First-principles data

Calculations on the barium strontium tin oxide Ba<sub>2</sub>SrSnO (space group P4/mmm) with DFT-PBEsol (remark: doubtful: the cell and its end members may not have kept one structure) yield a Ba<sub>3</sub>SnO–Sr<sub>3</sub>SnO mixing energy (Pm-3m endmembers as reference) of 18.39 meV atom⁻¹.